Task: estimate the r2SCAN+rVV10 result for the reaction Si3H8 → SiH2(SiH3)* + SiH3* on amorphous HfO2 with 6.7 OH per nm² (1.19 nm² cell) (remark: not checked against measurements; one patch of a glass that a learned potential made; other bonds change too).
Answer: E(adsorbed products) − E(separated reactants) -0.52 eV